Simulation summary

Calculations on B12 Mg8 O25 Te1 (P-43m) with r2SCAN+U, scaled to measurement yield a r²SCAN+U emission energy Eem of Mn²⁺ of 2.45 eV. Calculations on the lithium chromium oxide Li2Cr2O7 (P2_1/c) with r2SCAN+rVV10 yield a ρ_calc of 3.10 g/cm3, an E_hull (compound itself excluded from the hull) of -2 meV per atom and an E_coh per atom of 4.79 eV per atom. Calculations on the calcium gadolinium terbium nitride CaGd3Tb4N8 (I4/mmm) with r2SCAN meta-GGA (remark: 4f moments left out) yield a net magnetization of 1.3 μB per atom. Calculations on Ca1 Si2 Te6 Y1 (P-1) with r2SCAN+rVV10 yield a ρ_calc of 5.18 g/cm3, an E_hull (compound itself excluded from the hull) of 79 meV per atom, an E_coh per atom of 3.91 eV per atom and a density of states at the Fermi level of 0.43 per eV per atom.